[r²SCAN+rVV10] W3Mo5 (space group Im-3m), Pb substituting for Mo (next to 8 Mo), 1 in 20: density of states N(E) averaged over approximately EF ± 0.4 eV = 0.488 states/eV per atom
[LAK] Zr2MoB6 (space group P6/mmm), neutral B interstitial, 27-atom cell: density of states N(E) averaged over approximately EF ± 0.4 eV = 0.318 states/eV per atom